Computed values

DFT (r2SCAN) predicts that Al₃CoMg₃Ge₂ (P6̄2m, #189) has an interband ε2 (0.5 eV) of 17, an interband ε2 (0.75 eV) of 8.4, an interband ε2 (1 eV) of 7.3, an interband ε2 (1.25 eV) of 8.5, an interband ε2 (1.5 eV) of 22 and an interband ε2 (2 eV) of 29.